{"formula": "cubic perovskite CsCdF3", "sg": "Pm-3m, No. 221", "case": "-2% uniaxial strain along [110]", "xc": "PET-MAD-S 1.6+D3(BJ) (machine-learned potential)", "remark": "without LO-TO splitting", "ω_max(Γ) [cm^-1]": 408}
{"formula": "LuPdGe", "sg": "P63mc", "xc": "PET-MAD-S 1.6 (machine-learned potential)", "remark": "without LO-TO splitting", "ω_max(Γ) [cm^-1]": 201}